Computed values

amorphous In-Zn oxide (In:Zn = 1:5), Zn atom (neighbours O at 1.94, 1.96, 1.96 and 2.11 Å; nearest metal Zn at 2.72 Å; 2.5 Å from the defect) at an O vacancy (charge +2; the missing O was bonded to 4 Zn; nearest metals Zn at 2.1 Å, Zn at 2.4 Å, Zn at 2.5 Å, Zn at 3.1 Å and Zn at 3.2 Å); r2SCAN ΔSCF (remark: not checked against measurements; a learned potential made the glass; includes a lasting rearrangement of the glass; without the cell's charged background, about 0.2 eV higher per unit of positive charge); Zn 2p chemical shift in binding energy, referenced to the average of all Zn sites in the defect-free film: 0.30 eV
amorphous In-Zn oxide (In:Zn = 2:1), Zn atom (neighbours O at 1.97, 1.99, 2.05, 2.09 and 2.43 Å; nearest metal In at 2.91 Å; 3.1 Å from the defect) at an O vacancy (charge +2; the missing O was bonded to 2 In and 1 Zn; nearest metals Zn at 1.5 Å, In at 2.1 Å, Zn at 2.7 Å, In at 2.9 Å and Zn at 3.1 Å); HSE06 ΔSCF on r2SCAN geometries (remark: not checked against measurements; a learned potential made the glass; without the cell's charged background, about 0.2 eV higher per unit of positive charge); Zn 2p chemical shift in binding energy, referenced to the average of all Zn sites in the defect-free film: -0.21 eV
amorphous In-Ga-Zn oxide (In:Ga:Zn = 1:3:6), Zn atom (with a share of the trapped electrons; neighbours O at 1.91, 1.96 and 2.48 Å; nearest metal Ga at 2.51 Å; 1.54 Å from the defect) at an O vacancy holding one H (charge -1; as H on metal; the missing O was bonded to 1 In, 1 Ga and 2 Zn; nearest metals Zn at 1.5 Å, Ga at 1.7 Å, Zn at 2.0 Å, In at 2.6 Å and Ga at 3.5 Å); HSE06 ΔSCF on r2SCAN geometries (remark: not checked against measurements; a learned potential made the glass; metals trap two of the electrons, and in HSE06 such forms are almost never as stable as charge +1; without the cell's charged background, about 0.2 eV higher per unit of positive charge); Zn 2p chemical shift in binding energy, referenced to the average of all Zn sites in the defect-free film: 0.31 eV
amorphous 1:3:2 indium-gallium-zinc oxide, Zn atom (neighbours O at 1.96, 2.07 and 2.23 Å; H at 1.56 Å; nearest metal Zn at 2.79 Å; 1.56 Å from the defect) at interstitial H (charge -1; as H on metal; nearest metals Zn at 1.6 Å, Ga at 1.9 Å, Ga at 2.7 Å, Zn at 2.7 Å and Zn at 3.6 Å); LAK ΔSCF on r2SCAN geometries (remark: not checked against measurements; a learned potential made the glass; usually not the lowest form at this charge; without the cell's charged background, about 0.2 eV higher per unit of positive charge); Zn 2p chemical shift in binding energy, referenced to the average of all Zn sites in the defect-free film: 0.17 eV
amorphous In-Ga-Zn oxide (In:Ga:Zn = 3:2:1), Zn atom (neighbours O at 1.92, 1.93, 2.02 and 2.03 Å; nearest metal Zn at 2.74 Å; 2.27 Å from the defect) at interstitial H (charge +1; as a hydroxyl; nearest metals Zn at 2.3 Å, In at 2.4 Å, In at 2.6 Å, In at 2.7 Å and In at 3.5 Å); r2SCAN ΔSCF (remark: not checked against measurements; a learned potential made the glass; without the cell's charged background, about 0.2 eV higher per unit of positive charge); Zn 2p chemical shift in binding energy, referenced to the average of all Zn sites in the defect-free film: 0.16 eV
amorphous Ga-Zn-O with Ga:Zn = 1:1, Zn atom (neighbours O at 1.86, 2.02, 2.16 and 2.18 Å; nearest metal Zn at 2.87 Å; 2.42 Å from the defect) at an O vacancy (charge +2; the missing O was bonded to 1 Ga and 2 Zn; nearest metals Zn at 1.9 Å, Ga at 2.4 Å, Zn at 2.4 Å, Ga at 2.7 Å and Zn at 2.8 Å); r2SCAN ΔSCF (remark: not checked against measurements; a learned potential made the glass; without the cell's charged background, about 0.2 eV higher per unit of positive charge); Zn 2p chemical shift in binding energy, referenced to the average of all Zn sites in the defect-free film: 0.72 eV
wurtzite gallium mononitride (space group P63mc, hexagonal), germanium on the gallium site neighboring zinc on the gallium site (Ge_Ga–Zn_Ga), charge 0, atom: Zn with 4 N at 2.00 to 2.07 Å, part of the defect; r2SCAN ΔSCF (remark: such values missed their lab check, which had only other elements); Zn 2p BE shift referenced to the zinc-on-gallium defect with charge -1: 0.50 eV; initial-state Zn 2p binding-energy shift with respect to the Zn_Ga defect with charge -1: 0.50 eV; core-hole screening contribution to the Zn 2p binding-energy shift with respect to substitutional Zn_Ga with charge -1: 0.00 eV
amorphous In-Zn oxide (In:Zn = 1:2), Zn atom (neighbours O at 1.92, 1.94, 1.98 and 2.05 Å; nearest metal Zn at 2.96 Å; 3.49 Å from the defect) at interstitial H (charge +1; as a hydroxyl; nearest metals Zn at 2.5 Å, In at 2.6 Å, Zn at 2.6 Å, Zn at 2.6 Å and In at 3.0 Å); LAK ΔSCF on r2SCAN geometries (remark: not checked against measurements; a learned potential made the glass; includes a lasting rearrangement of the glass; without the cell's charged background, about 0.2 eV higher per unit of positive charge); Zn 2p chemical shift in binding energy, referenced to the average of all Zn sites in the defect-free film: -0.24 eV
amorphous Al2O3 on amorphous InGaZn4O7, Zn atom (bonded to 3 O at 1.91 to 1.97 Å and 1 F at 2.07 Å; bonded to the added F; 1.5 Å into the amorphous InGaZn4O7 from the interface) at an O vacancy with added F (charge +1; 0.3 Å into the amorphous Al2O3 from the interface) in a stack; PBEsol ΔSCF on HSE06 geometries (remark: atoms' shifts narrowly missed their lab check; one small model of the interface); zinc 2p binding energy minus its average over the interior of the amorphous InGaZn4O7 lacking the defect: 0.73 eV; Zn 2p core-level shift in the initial-state approximation, relative to the average for atoms inside the amorphous InGaZn4O7 in the absence of the defect: 0.56 eV; core-hole relaxation contribution to the Zn 2p chemical shift vs. the defect-free a-InGaZn4O7 interior average: 0.17 eV
amorphous Ga-Zn-O with Ga:Zn = 2:1, Zn atom (neighbours O at 1.91, 1.94, 1.98 and 2.15 Å; nearest metal Zn at 2.89 Å; 2.56 Å from the defect) at interstitial H (charge +1; as a hydroxyl; nearest metals Ga at 2.3 Å, Zn at 2.6 Å, Zn at 2.6 Å, Ga at 3.1 Å and Zn at 3.1 Å); r2SCAN ΔSCF (remark: not checked against measurements; a learned potential made the glass; without the cell's charged background, about 0.2 eV higher per unit of positive charge); Zn 2p chemical shift in binding energy, referenced to the average of all Zn sites in the defect-free film: 0.19 eV
amorphous Ga-Zn oxide (Ga:Zn = 1:5), Zn atom (neighbours O at 1.92 and 2.05 Å; H at 1.77 Å; nearest metal Zn at 2.35 Å; 1.53 Å from the defect) at an O vacancy with one H 2.6 Å away (charge -1; as H on metal; the missing O was bonded to 1 Ga and 2 Zn; the metals nearest to the vacant site are Zn at 1.4 Å, Zn at 1.5 Å, Zn at 1.8 Å, Ga at 2.5 Å and Zn at 2.9 Å); r2SCAN ΔSCF (remark: not checked against measurements; a learned potential made the glass; it may ionize in a larger cell; metals trap two of the electrons, and in HSE06 such forms are almost never as stable as charge +1; without the cell's charged background, about 0.2 eV higher per unit of positive charge); Zn 2p chemical shift in binding energy, referenced to the average of all Zn sites in the defect-free film: 0.41 eV
amorphous In-Ga-Zn oxide (In:Ga:Zn = 2:1:2), Zn atom (neighbours O at 1.95, 1.95, 2.01 and 2.08 Å; nearest metal Zn at 3.18 Å; 2.48 Å from the defect) at interstitial H (charge +1; as a hydroxyl; nearest metals Zn at 2.5 Å, Zn at 2.5 Å, Ga at 2.5 Å, In at 2.7 Å and In at 3.2 Å); r2SCAN ΔSCF (remark: not checked against measurements; a learned potential made the glass; without the cell's charged background, about 0.2 eV higher per unit of positive charge); Zn 2p chemical shift in binding energy, referenced to the average of all Zn sites in the defect-free film: 0.46 eV
wurtzite aluminium nitride, carbon on the nitrogen site neighboring zinc on the aluminum site (C_N–Zn_Al), charge 0, atom: Zn with 3 N at 1.96 Å and 1 C at 2.24 Å, part of the defect; PBEsol ΔSCF on r2SCAN geometries (remark: such values missed their lab check, which had only other elements; the ground state's spin is unsure; less sure, as charge may have moved towards the hole); Zn 2p BE shift referenced to the zinc-on-aluminum defect with charge -1: 1.20 eV
beta-gallia (space group C2/m, monoclinic), carbon on the oxygen site neighboring zinc on the gallium site (C_O–Zn_Ga), charge +3, on the O site with 3 Ga at 1.84 to 1.94 Å and the Ga site with 4 O at 1.84 to 1.87 Å, atom: Zn with 3 O at 1.89 to 2.33 Å and 2 Ga at 2.44 to 2.58 Å, part of the defect; HSE06 ΔSCF on r2SCAN geometries (remark: such values missed their lab check, which had only other elements); Zn 2p BE shift referenced to the zinc-on-gallium defect with charge -1: 2.66 eV
amorphous In-Ga-Zn oxide (In:Ga:Zn = 1:1:4), Zn atom (with a share of the trapped electrons; neighbours O at 2.03, 2.03 and 2.10 Å; nearest metal Ga at 2.49 Å; 1.74 Å from the defect) at an O vacancy holding one H (charge -1; as H on metal; the missing O was bonded to 1 Ga and 2 Zn; nearest metals Ga at 1.6 Å, Zn at 1.7 Å, Zn at 2.3 Å, Zn at 3.1 Å and Zn at 3.2 Å); HSE06 ΔSCF on r2SCAN geometries (remark: not checked against measurements; a learned potential made the glass; metals trap two of the electrons, and in HSE06 such forms are almost never as stable as charge +1; without the cell's charged background, about 0.2 eV higher per unit of positive charge); Zn 2p chemical shift in binding energy, referenced to the average of all Zn sites in the defect-free film: -0.05 eV